{"formula": "C2H2(ad) → 2 CH(ad) on Si-terminated Mo3Si(110), precovered with 11.8 N per nm²", "case": "slab area 1.35 × 10⁻¹⁴ cm² per cell", "xc": "r2SCAN+rVV10//rev-vdW-DF2", "remark": "the same calculation in rev-vdW-DF2 missed its lab check on clean surfaces' barriers; the surface itself rearranges; the layer rearranges into a higher form than its reference, and a lower one may exist; the layer has a lower arrangement that the search missed; the layer rearranges into a lower form than its reference; may include a further rebuilding of the surface", "forward barrier Ea,fwd, referenced to the adsorbed reactant [eV]": 1.06, "activation energy of the reverse reaction from the separately adsorbed products [eV]": 2.34}
{"formula": "N–O bond cleavage in adsorbed NO on Ir(100), leaving N* and O*", "xc": "rev-vdW-DF2", "remark": "this method missed its lab check", "forward barrier Ea,fwd, referenced to the adsorbed reactant [eV]": 0.26}